With RPBE//rev-vdW-DF2, we obtain for the reaction Al(C2H5)3(g) + 1/2 [Cu(Me-amd)]2(g) → Cu(s) + Al(Me-amd)(C2H5)2(g) + C2H4(g) + 1/2 H2(g) (Me-amd: N,N'-dimethylacetamidinate) (remark: this method missed its lab check, putting depositions too far uphill) a ΔE_rxn (electronic) of -0.99 eV, a Gibbs free energy of reaction at 200 °C and 1 bar partial pressure of each gas of -1.78 eV, a Gibbs free energy of reaction at 300 °C and 1 bar partial pressure of each gas of -1.92 eV and a Gibbs free energy of reaction at 400 °C and 1 bar partial pressure of each gas of -2.05 eV.